{"compound": "tetragonal TaRh2Ga", "space_group": "No. 123", "method": "AM05", "density of states within about 0.2 eV of the Fermi energy [states/eV per atom]": 0.466, "mean Fermi velocity ⟨v_F⟩ [10⁵ m/s]": 6.179}
{"compound": "rhombohedral Sc2In2S", "space_group": "No. 166", "system": "uniaxial strain ε = -0.5% along [11-20]", "method": "DFT-r2SCAN", "density of states within about 0.2 eV of the Fermi energy [states/eV per atom]": 0.611, "energy relative to the unstrained structure [meV/atom]": 0.144, "stress along the uniaxial loading direction (positive for tension) [GPa]": -0.391}